r²SCAN run on LuBi3O6 (I-42m, no. 121), (001) surface finished: surface energy = 0.65 J/m²
r²SCAN run on NbMnCo (Imma, no. 74), (001) surface finished: surface energy = 2.66 J/m²
r2SCAN+rVV10 run on NaLa2Sb2TeSeI (P4/nmm, no. 129), (001) surface finished: surface energy = 0.20 J/m²
r²SCAN run on GaAl2N3 (I-4m2, no. 119), (116) surface finished: surface energy = 2.35 J/m²
r²SCAN run on Ca6MnO8 (Fm-3m, no. 225), (111) surface finished: surface energy = 1.67 J/m²
r2SCAN+rVV10 run on Cu2ZnSiS4 (C2/m, no. 12), (10-1) surface finished: surface energy = 0.24 J/m²
r²SCAN run on MnAl7Nb8O31F (Cm, no. 8), (001) surface finished: surface energy = 1.05 J/m²
r²SCAN run on ordered In2Se2.5S0.5 (C2/m, no. 12), (401) surface finished: surface energy = 0.21 J/m²
r²SCAN run on Cs3TiS3 (P-1, no. 2), (10-1) surface finished: surface energy = 0.19 J/m²
r2SCAN+rVV10 run on La2MnN3 (Immm, no. 71), (001) surface finished: surface energy = 1.24 J/m²
r²SCAN run on ordoñezite (ZnSb2O6), (201) surface finished: surface energy = 1.41 J/m²
r²SCAN run on Ta3VP4 (P6_3/mmc, no. 194), (10-13) surface finished: surface energy = 2.33 J/m²